DFT results

compound & method & remark & result \\
\hline
ZnO(10-10) [P6_3mc]/CaWO4(101) [I4_1/a] & r2SCAN+rVV10 with HSE06 band edges & - & valence offset (film less substrate) 1.12 eV; conduction offset (film less substrate) -1.94 eV \\
ZnSnAs2(110) [I-42d]/InAs(110) [F-43m] & r2SCAN+rVV10 with HSE06 band edges & not checked against measurements & valence offset (film less substrate) 0.06 eV; conduction offset (film less substrate) 0.41 eV \\
I-42d MgSiAs2(001) on I-42d ZnSnP2(100), fit 3 & r2SCAN+rVV10 with HSE06 band edges & not checked against measurements & valence offset (film less substrate) 0.03 eV; conduction offset (film less substrate) 0.07 eV \\
SrH2(100) [Pnma]/CaMoO4(001) [I4_1/a] & r2SCAN+rVV10 with HSE06 band edges & - & valence offset (film less substrate) 2.15 eV; conduction offset (film less substrate) 1.54 eV \\
Pnma Sr2Si(100) on I-42m Zr3GeO8(001) & r2SCAN+rVV10 with HSE06 band edges & - & valence offset (film less substrate) 4.84 eV; conduction offset (film less substrate) -0.08 eV \\
I-42d AgAlTe2(110) on R-3 BaSnF6(01-12) & r2SCAN+rVV10 with HSE06 band edges & - & valence offset (film less substrate) 5.54 eV; conduction offset (film less substrate) -0.25 eV \\
Mg2NF(001) [I4_1/amd]/BaTiO3(100) [P4mm] & r2SCAN+rVV10 with HSE06 band edges & - & valence offset (film less substrate) 0.86 eV; conduction offset (film less substrate) 1.24 eV \\
AgI(110) [F-43m]/HgCdTe2(100) [P-4m2] [zincblende (110)], lattice match 4 & HSE06 & this method missed its lab check & valence offset (film less substrate) -0.20 eV; conduction offset (film less substrate) 1.62 eV \\
AlN(11-20) [P6_3mc]/La2O3(01-11) [P-3m1] & r2SCAN+rVV10 with HSE06 band edges & - & valence offset (film less substrate) 1.06 eV; conduction offset (film less substrate) 1.43 eV \\
GaN(110) [F-43m]/BN(0001) [P6_3/mmc] & r2SCAN+rVV10 with HSE06 band edges & - & valence offset (film less substrate) 0.30 eV; conduction offset (film less substrate) -2.22 eV \\
PbS(100) [Fm-3m]/RbLaSe2(10-11) [R-3m] & r2SCAN+rVV10 with HSE06 band edges & - & valence offset (film less substrate) 1.01 eV \\
In6S7(101) [P2_1/m]/As2Te3(100) [C2/m] & r2SCAN+rVV10 with HSE06 band edges & - & valence offset (film less substrate) 0.53 eV; conduction offset (film less substrate) 0.57 eV \\
Ibam Ba2ZnBi2(010) on P63mc CdSe(11-20) & r2SCAN+rVV10 with HSE06 band edges & - & valence offset (film less substrate) 1.22 eV; conduction offset (film less substrate) -0.20 eV \\
MgGeP2(001) [I-42d]/AlAs(100) [F-43m], lattice match 2 & HSE06 & not checked against measurements & valence offset (film less substrate) -0.15 eV; conduction offset (film less substrate) -0.04 eV \\
F-43m InP(110) on Ia-3d Gd3Ga5O12(110) & r2SCAN+rVV10 with HSE06 band edges & 4f levels left out & valence offset (film less substrate) 2.22 eV; conduction offset (film less substrate) -1.59 eV \\
P41212 SiO2(001) on R-3m CdCN2(01-12) & r2SCAN+rVV10 with HSE06 band edges & - & valence offset (film less substrate) -2.12 eV; conduction offset (film less substrate) 1.83 eV \\
ZnSe(100) [F-43m]/ZnSnP2(100) [I-42d], lattice match 2 & r2SCAN+rVV10 with HSE06 band edges & not checked against measurements & valence offset (film less substrate) -0.22 eV; conduction offset (film less substrate) 0.41 eV \\
LaSF(001) [P4/nmm]/BaMoO4(001) [I4_1/a] & r2SCAN+rVV10 with HSE06 band edges & - & valence offset (film less substrate) 2.09 eV; conduction offset (film less substrate) -1.08 eV \\
BP(111)B [F-43m]/InN(11-20) [P6_3mc] & r2SCAN+rVV10 with HSE06 band edges & - & valence offset (film less substrate) 0.55 eV; conduction offset (film less substrate) 1.82 eV \\
PtO2(110) [Pnnm]/PbSe(100) [Fm-3m] & r2SCAN+rVV10 with HSE06 band edges & - & valence offset (film less substrate) -1.23 eV \\
AlInP2(100) [P-4m2] [zincblende (110)]/Sm2O2S(0001) [P-3m1] & r2SCAN+rVV10 with HSE06 band edges & 4f levels left out & valence offset (film less substrate) 1.93 eV; conduction offset (film less substrate) 0.19 eV \\
Rb2S(110) [Fm-3m]/ZrSe3(001) [P2_1/m] & r2SCAN+rVV10 with HSE06 band edges & - & valence offset (film less substrate) 0.44 eV; conduction offset (film less substrate) 2.45 eV \\
Ba2HfS4(001) [I4/mmm]/RbO(001) [Immm] & r2SCAN+rVV10 with HSE06 band edges & - & valence offset (film less substrate) -1.12 eV; conduction offset (film less substrate) -3.00 eV \\
AgI(110) [F-43m]/InGaSb2(100) [P-4m2] [zincblende (110)] & r2SCAN+rVV10 & not checked against measurements & valence offset (film less substrate) -0.94 eV; conduction offset (film less substrate) 0.76 eV \\
YNiSb(100) [F-43m]/Mg3NF3(100) [Pm-3m] & r2SCAN+rVV10 with HSE06 band edges & - & valence offset (film less substrate) 3.22 eV; conduction offset (film less substrate) -1.87 eV \\
R-3m B6As(10-11) on C2/m Zn2V2O7(110) & r2SCAN+rVV10 with HSE06 band edges & - & valence offset (film less substrate) 1.57 eV; conduction offset (film less substrate) 1.51 eV \\
Ge2Sb2Te5(0001) [P-3m1]/GeO2(100) [P4_2/mnm] & r2SCAN+rVV10 with HSE06 band edges & - & valence offset (film less substrate) 3.98 eV; conduction offset (film less substrate) 0.56 eV \\
CdSnAs2(110) [I-42d]/AgGaTe2(110) [I-42d] & r2SCAN+rVV10 with dielectric-dependent hybrid r2SCAN band edges & not checked against measurements & valence offset (film less substrate) 0.02 eV; conduction offset (film less substrate) -0.95 eV \\
InAs(110) [F-43m]/CuInSe2(110) [I-42d] & HSE06 & - & valence offset (film less substrate) 0.23 eV \\
Bi2Al4O9(100) [Pbam]/WSe2(0001) [P6_3/mmc] & r2SCAN+rVV10 with HSE06 band edges & - & valence offset (film less substrate) -0.61 eV; conduction offset (film less substrate) 1.83 eV \\
GdNbO4(22-1) [C2/c]/Bi4O7(010) [P-1] & r2SCAN+rVV10 with HSE06 band edges & 4f levels left out & valence offset (film less substrate) -1.35 eV; conduction offset (film less substrate) 1.75 eV \\
P4mm PbTiO3(100) on C2/m Al2O3(100) & r2SCAN+rVV10 with HSE06 band edges & - & valence offset (film less substrate) 1.20 eV; conduction offset (film less substrate) -2.58 eV \\